crystal, functional, remark, result
amorphous Ge30Te37Se33, r²SCAN+rVV10, a learned potential made the glass, density (d) 4.841 g/cm^3; E 17.683 GPa; mean coordination 2.627; mean nearest-neighbour bond distance 2.525 Å; ΔE_form -0.062 eV per atom
"a-SiAlON (26.1 at.% Si, 13.5 at.% Al, 36.2 at.% O and 24.2 at.% N)", r²SCAN+rVV10, a learned potential made the glass; this method failed its lab check; its conductivities tend to be low, kAF (T = 300 K) 1.17 W/m-K; thermal diffusivity a (T = 300 K) 0.560 mm²/s
"a-Se-S-Te-As (31 at.% S, 15 at.% Te and 13 at.% As, balance Se)", r²SCAN+rVV10, a learned potential made the glass, relative permittivity εr (static) 14.2
"a-Se-As-Ge (11 at.% As and 11 at.% Ge, balance Se)", r²SCAN+rVV10, a learned potential made the glass, "vibrational specific heat (harmonic, T = 100 K) 0.223 J/g·K; vibrational specific heat (harmonic, T = 150 K) 0.265 J/g·K; vibrational specific heat (harmonic, T = 200 K) 0.286 J/g·K; vibrational specific heat (harmonic, T = 250 K) 0.297 J/g·K; vibrational specific heat (harmonic, T = 300 K) 0.304 J/g·K; vibrational specific heat (harmonic, T = 400 K) 0.311 J/g·K"
"a-SiAlON (28.4 at.% Si, 7.6 at.% Al, 55.7 at.% O and 8.3 at.% N)", r²SCAN, a learned potential made the glass, DC dielectric constant 5.396
amorphous In18Sb6Se76, r²SCAN+rVV10, a learned potential made the glass; this method failed its lab check; its conductivities tend to be low, 600 K thermal conductivity by the Allen-Feldman (AF) method 0.171 W/m-K
"a-Te-As-Sb (38 at.% As and 23 at.% Sb, balance Te)", r²SCAN+rVV10, a learned potential made the glass; this method failed its lab check; its conductivities tend to be low, 600 K thermal conductivity by the Allen-Feldman (AF) method 0.141 W/m-K
"a-HfLaSiON (29.5 at.% Hf, 6.2 at.% La, 3.1 at.% Si, 34.2 at.% O and 26.9 at.% N)", r²SCAN+rVV10, a learned potential made the glass, "vibrational specific heat (harmonic, T = 100 K) 0.119 J/g·K; vibrational specific heat (harmonic, T = 150 K) 0.171 J/g·K; vibrational specific heat (harmonic, T = 200 K) 0.211 J/g·K; vibrational specific heat (harmonic, T = 250 K) 0.241 J/g·K; vibrational specific heat (harmonic, T = 300 K) 0.264 J/g·K; vibrational specific heat (harmonic, T = 400 K) 0.294 J/g·K"
"a-SiAlON (24.7 at.% Si, 17.2 at.% Al, 23.8 at.% O and 34.3 at.% N)", r²SCAN+rVV10, a learned potential made the glass; this method failed its lab check; its conductivities tend to be low, kAF (T = 300 K) 1.32 W/m-K; thermal diffusivity a (T = 300 K) 0.606 mm²/s
amorphous Hf59Nb23Al18 oxide, r²SCAN+rVV10, a learned potential made the glass, optical relative permittivity ε_opt 4.38; relative permittivity εr (static) 20.4
"a-S-As-Ge (32 at.% As and 18 at.% Ge, balance S)", r²SCAN+rVV10, a learned potential made the glass, mass per unit volume 3.32 g/cm^3
amorphous Si51Ba31Ge11B7 oxide, r²SCAN+rVV10, a learned potential made the glass, "vibrational specific heat (harmonic, T = 100 K) 0.223 J/g·K; vibrational specific heat (harmonic, T = 150 K) 0.311 J/g·K; vibrational specific heat (harmonic, T = 200 K) 0.380 J/g·K; vibrational specific heat (harmonic, T = 250 K) 0.436 J/g·K; vibrational specific heat (harmonic, T = 300 K) 0.482 J/g·K; vibrational specific heat (harmonic, T = 400 K) 0.550 J/g·K"